{"compound": "an O vacancy with added H near the interface of orthorhombic Hf0.5Zr0.5O2(100) on amorphous SiO2", "system": "1.9 Å into the amorphous SiO2 from interface 1", "method": "DFT (r2SCAN)", "remark": "one site in one model; the defect moves or rebonds away from this site; a nearby site is lower; a lower state of another sort isn't counted; the passivant doesn't stay bonded at the defect; not checked against measurements", "binding energy (positive if bound) relative to a free H atom (Fermi level at the VBM of orthorhombic Hf0.5Zr0.5O2) [eV]": 4.48}
{"compound": "AlN (10-10) surface, otherwise clean", "system": "reaction Ga(CH3)3(g) + NH2* → NH(Ga(CH3)2)* + CH4(g) (exchange with a surface group; the two bonds swap partners) at a surface Al atom, adjacent N-H group, surface supercell of 1.23 nm²", "method": "HSE06-D3(BJ)//r2SCAN+rVV10", "remark": "not checked against measurements; other bonds change too; the reference surface relaxed to a lower form; the surface rearranged as it relaxed", "activation energy from an intermediate [eV]": 1.85, "apparent barrier referenced to separated reactants [eV]": -1.45, "Ea,rev (from an intermediate) [eV]": 1.79}
{"compound": "OH-terminated α-cristobalite SiO2(101) with 4.9 OH nm⁻² as single silanols", "system": "reaction O-TaCl3(OH)* + H2O → O-TaCl2(OH)2* + HCl (co-reactant's ligand exchange; following O-H* + TaCl5 → O-TaCl4* + HCl and then O-TaCl4* + H2O → O-TaCl3(OH)* + HCl; the grafted Ta is bonded to one O and one OH of the surface), A_cell = 1.63 nm²", "method": "r2SCAN+rVV10", "zero-point vibrational energy (ZPVE) correction to the energy of reaction, from separated reactants to separated products [eV]": -0.05}
{"compound": "nickel at the Σ5 (001) twist grain boundary in body-centered cubic molybdenum", "system": "solute coverage of one atom per 0.99 nm²", "method": "DFT (r2SCAN)", "remark": "not checked against measurements", "solute energy at the most stable free-surface site on either side of the fracture, relative to substitutional solution in bulk Mo (negative = segregates) [eV]": -1.61}
{"compound": "clean Cu(111) surface", "system": "Cl atom (in Cl3Mo; bonded to Mo, and to 2 Cu of the surface) of the adsorbed product of the step MoCl4* → MoCl3* + Cl* (earlier: MoCl5 dissociates at its bond to Cl), adsorbed at an areal density of 1.14/nm²", "method": "r2SCAN on r2SCAN+rVV10 geometries", "remark": "the product may have lower forms", "ground-state q_Bader(Cl) [e]": -0.56, "final-state Bader charge of Cl, including the core-hole charge [e]": -0.04, "Bader electrons gained by the adsorbate upon core-hole creation (overestimates the charge transfer)": 0.70}
{"compound": "hexagonal GaN", "system": "Be atom occupying a Ga lattice site adjacent to a Zn atom occupying a Ga lattice site, charge -1, spin 1/2, about C1 symmetry, nucleus: Ga with 4 N at 1.95 to 1.97 Å, 4.59 Å from the atom with the most spin", "method": "r2SCAN on HSE06 geometries", "remark": "the sign means little, as η is near 1", "nuclear quadrupole coupling constant (NQCC) of gallium-69 [MHz]": 5.98}
{"compound": "monoclinic ZrO2", "space_group": "P21/c", "system": "Pd on Zr's site, charge -3, spin 1/2, about C1 symmetry, nucleus: O with 3 Zr at 2.12 to 2.17 Å and 1 Pd at 2.26 Å, 2.26 Å from the atom with the most spin", "method": "hybrid DFT (HSE06)", "¹⁷O hyperfine coupling (Axx + Ayy + Azz)/3 [MHz]": -53.4, "A_dip(¹⁷O) (A∥ = A_iso + 2A_dip) [MHz]": -11.9, "N↑ − N↓ in the atom's Voronoi cell [electrons]": 0.070, "PAW-sphere s spin population of the atom [electrons]": 0.006, "local p-channel spin population (PAW-sphere projection) [electrons]": 0.056}
{"compound": "clean β-Si3N4(0001) surface", "system": "etch step F2(g) → 2 F (each on 1 Si) (F2 breaking its F-F bond), A_cell = 1.50 nm²", "method": "RPBE//r2SCAN+rVV10", "remark": "not checked against measurements; the surface is metastable, as it has a lower form", "reaction energy ΔEr (product relative to isolated reactants) [eV]": -7.89}
{"compound": "amorphous-phase Hf2Si2O5N2", "system": "reaction Si-N + HCl → Si-Cl + H-N of one molecule with one Si-N bond, for a single 1.7 Å bond selected for its low transition-state energy, attacked Si coordinated by 3 O and 1 N, leaving N by 2 Si and 2 Hf at 88°, 121° and 142° to that bond", "method": "r2SCAN+rVV10", "remark": "a learned potential made the glass; the attacked bond doesn't fully break", "zero-point contribution to the energy of reaction (referenced to the isolated molecule and pristine glass) [eV]": 0.13}
{"compound": "cubic Nb3Al", "space_group": "Pm-3n, No. 223", "system": "isolated 0.64 nm thick (111) slab, 9 atomic planes, top and bottom surfaces terminated by aluminum", "method": "DFT (r2SCAN)", "remark": "this method missed its lab check on elements' work functions", "workfunction ϕ [eV]": 3.93}
{"compound": "amorphous indium gallium zinc oxide with an atomic ratio of In:Ga:Zn = 3:1:1", "system": "O atom (bonded to 3 In and 1 Zn at 1.87 to 2.27 Å), defect-free, melt-quenched sample 7", "method": "LAK on r2SCAN geometries", "remark": "such values missed their lab check; a learned potential made the glass", "¹⁷O QCC (C_Q) [MHz]": 2.62}
{"compound": "cubic W", "space_group": "Im-3m, No. 229", "system": "random distribution of Zn on the W sublattice, N_defects/N_sites = 3.0/100", "method": "DFT (PBEsol)", "minimum Zn–Zn nearest-neighbor distance [Å]": 2.65, "d_min(Zn–W) [Å]": 2.71, "minimum W–W nearest-neighbor distance [Å]": 2.67}
{"compound": "interstitial O in amorphous In-Zn oxide (In:Zn = 1:2)", "system": "mean over sites", "method": "DFT (r2SCAN)", "remark": "a learned potential made the glass; not checked against measurements, and a related check on crystals missed", "(2-/0) defect level above the top of the valence band [eV]": 0.37}
{"compound": "lone Ta ad-atom on Ru(10-10)", "method": "DFT (PBEsol)", "remark": "the same calculation in r2SCAN+rVV10 missed its lab check on metal adatoms", "E_ads (vs. isolated atom, negative = bound) [eV]": -8.917}
{"compound": "amorphous In-Zn-O with In:Zn = 5:1", "system": "In atom (bonded to 6 O; to 5 O without the defect; 3.65 Å from the defect) at an O vacancy (charge +2; the missing O was bonded to 4 In; nearest metals In at 1.8 Å, In at 2.4 Å, In at 2.9 Å, In at 3.0 Å and Zn at 3.2 Å)", "method": "DFT (r2SCAN)", "remark": "such values missed their lab check, which had only other elements; a learned potential made the glass", "C_Q (e²qQ/h) of ¹¹⁵In [MHz]": -252, "EFG asymmetry parameter η": 0.62}
{"compound": "an S vacancy with added 2 H near the interface of amorphous Al2O3 on monolayer MoS2", "system": "1.5 Å into the monolayer MoS2 from interface 1", "method": "HSE06+D3(BJ)", "remark": "one site in one model; not checked against measurements", "passivation reaction energy (exothermic negative), exchanging atoms with H2 gas molecules, Fermi level at mid-gap of monolayer MoS2 [eV]": -1.91}